r²SCAN+rVV10 run on N2O on bare beta-Ga2O3(010), coverage 0.73 × 10¹⁴ cm⁻², molecular state (remark: the surface is metastable, as it has a lower form) finished: deformation energy of the substrate = 0.13 eV, E_def(adsorbate) = 0.03 eV, E_int between the deformed adsorbate and surface = -0.86 eV, non-local van der Waals contribution to the adsorption energy = -0.17 eV, change in vibrational zero-point energy (ZPE) due to adsorption = 0.04 eV, highest-frequency harmonic mode of the adsorbate = 2400 cm⁻¹
r2SCAN run on S substituting for Si at the coincidence interface of C54 TiSi2(001) with Ti-terminated TiN(111), substituting on the most open Si site, one solute atom per 1.38 nm², matched at 7:19 surface cells, rotated by 4.2°, TiN strained by -3.1% and -3.6%, with a the shortest axis and c the longest (remark: not checked against measurements; an idealized interface, with no sites tried inside the TiN; may not be fully relaxed; the host has moments that may be an artifact; the interface was relaxed in a higher electronic state) finished: ΔE_seg from a substitutional site in bulk TiSi2 (negative = attractive) = -0.42 eV
r2SCAN run on glassy InGaZnO4, O atom (bonded to 3 In and 1 Zn; 2.65 Å from the defect) at interstitial H (charge +1; as a hydroxyl; nearest metals Zn at 2.2 Å, In at 2.5 Å, In at 2.6 Å, Ga at 2.6 Å and In at 2.7 Å) (remark: such values missed their lab check; a learned potential made the glass) finished: ¹⁷O quadrupolar coupling constant C_Q = -1.81 MHz, quadrupolar asymmetry = 0.87
HSE06 run on SiO2/Si(001) (model 3), Si dangling bond (backed by three Si, a centre of the Pb family) near the interface, Si side of interface 1, d = 0.9 Å (remark: one site in one model; this method failed its lab check) finished: vertical charge transition level above the Si VBM (charge 0 → -1) = 1.26 eV, Franck-Condon shift in the final state of the 0 → -1 charge transition = 0.41 eV, vertical charge transition level above the Si VBM (charge -1 → 0) = 0.39 eV, Franck-Condon shift in the final state of the -1 → 0 charge transition = 0.46 eV, ΔQ (0/-1) = 3.0 amu^½ Å
r2SCAN run on an N vacancy in a stack of monoclinic HfO2(010) between TiN(001) electrodes, 4.2 Å inside the electrode from interface 1, at a site bonded to 6 Ti, 9.4×10¹³ per cm² (remark: one site in one model) finished: smallest Ti-Ti separation across the vacancy = 3.00 Å
r²SCAN+rVV10//rev-vdW-DF2 run on ring-C6 adsorbed on Ru(0001), ring-C6: a ring of bare carbon atoms (remark: the same calculation in rev-vdW-DF2 missed its lab check) finished: formation energy relative to CH4(g) and H2(g) = 10.53 eV
LC-ωPBE-D3(BJ)/SMD//B3LYP-D4 run on Si–O bond cleavage in Si(OH)2F-OSiH3 (a cluster model of SiO2) by F⁻ in aqueous solution, associative attack at 1 molar etchant, with 3 more water molecules included explicitly (remark: this method missed its lab check) finished: Gibbs free energy barrier at 25 °C (largest rise from the reactants or any preceding minimum) = 72.5 kJ/mol, log10(k_Eyring/s⁻¹) per bond at 25 °C with 1 mol/L etchant = 0.1
harmonic transition-state theory on RPBE//rev-vdW-DF2 run on Al(CH3)2Cl + IrF6 → Al(CH3)2ClF + IrF5 reaction with all species adsorbed on Al/Ir-terminated IrAl(110) (remark: further bonds break past the saddle) finished: log10 of the reverse rate constant in s⁻¹ at 300 °C, per site at unit coverages = -10.5
r2SCAN run on amorphous multicomponent oxide with In, Ga and Zn cations in a mole ratio of 2:1:2, O atom (bonded to 3 In and 1 Zn; 3.12 Å from the defect) at interstitial H (charge -1; as a hydroxyl; nearest metals In at 2.6 Å, In at 2.6 Å, Zn at 2.7 Å, Zn at 2.8 Å and Zn at 3.0 Å) (remark: such values missed their lab check; a learned potential made the glass; it may ionize in a larger cell; metals trap two of the electrons, and in HSE06 such forms are almost never as stable as charge +1; includes a lasting rearrangement of the glass) finished: ¹⁷O quadrupolar coupling constant C_Q = 3.25 MHz, quadrupolar asymmetry = 0.31
PBE0-D3(BJ)//ωB97X-D3(BJ) run on gas-phase dissociative electron attachment e⁻ + AcOtBu → (CH3)3COC(O)CH2 + H⁻, parent molecule: tert-butyl acetate (remark: not checked against measurements) finished: thermochemical threshold E_th(0 K) = 3.46 eV
r2SCAN run on H at the Σ3 (110) twist grain boundary in bcc Mo, one solute atom per 0.84 nm² (remark: only its sign was checked against measurements) finished: solute-induced change in the work of separation per solute atom in the Rice-Wang model, solute staying where cleavage leaves it (negative = embrittling) = -0.83 eV, solute-induced change in work of separation, without solute migration to a more stable surface site = -0.16 J m-2
harmonic transition-state theory on r²SCAN+rVV10//rev-vdW-DF2 run on reaction Al(CH3CH(CH2)CH3)3F* → Al(CH3CH(CH2)CH3)2F* + CH3CH(CH2)CH3* on Al-terminated γ-TiAl(110) (remark: the same calculation in rev-vdW-DF2 missed its lab check on barriers; the slab's lower magnetic state isn't used) finished: log10 of the forward rate constant in s⁻¹ at 200 °C = 3.8, log10 of the forward rate constant in s⁻¹ at 300 °C = 5.5, log10 of the forward rate constant in s⁻¹ at 400 °C = 6.7, log10 of the reverse rate constant in s⁻¹ at 300 °C, per site at unit coverages = 3.5